Computed values

| compound | case | theory | Wiberg bond index of the Si–As bond to the leaving group | q_IAO(central Si) [e] | IAO charge on the leaving As [e] |
|---|---|---|---|---|---|
| second transition state in the aqueous oxidation of the Si-As bond of SiH2(OH)-AsH2 (a cluster model of arsenic-doped silicon) by peracetic acid with HF | 3 further explicit waters, etchant at 1 mol/L, its parts already together, multistep oxidation; at this point: As-O forms, Si-As breaks, O-O breaks and 2 H transfers | ωB97M-V/SMD//B3LYP-D4 | 0.77 | 1.06 | -0.13 |